Calculated properties

Calculations on Ba$_2$MgMoO$_6$ (Fm$\bar{3}$m, No. 225) with r2SCAN meta-GGA yield a ΔH$_f$ of -2.89 eV per atom.